1. gas-phase dissociation Hdmpd → (CH3)2CCHCCH2 + CH3, parent molecule: 2,4-dimethyl-1,3-pentadiene: B2GP-PLYP-D3(BJ)//ωB97X-D3(BJ) (remark: not checked against measurements) bond dissociation energy at 0 K 3.66 eV